SmPd3Al9 in R32 / r2SCAN (remark: 4f moments left out) / net moment 0.00 μB/atom
NiZrSnO₆ in No. 2 / r2SCAN+U+rVV10 / net moment 0.00 μB/atom
PtGe₃ in No. 63 / r2SCAN / net moment 0.00 μB/atom
Hf₂GeO₂ in No. 11 / r2SCAN / net moment 0.00 μB/atom
TiIn₂Ge in No. 14 / r2SCAN / net moment 0.00 μB/atom
VRhGa₂ in No. 123 / r2SCAN / net moment 0.00 μB/atom
Cr₂Se₂S in No. 15 / r2SCAN+rVV10 (remark: the magnetic order is undecided) / net moment 0.00 μB/atom
Sr₂Al₂O₅ in No. 15 / r2SCAN / net moment 0.00 μB/atom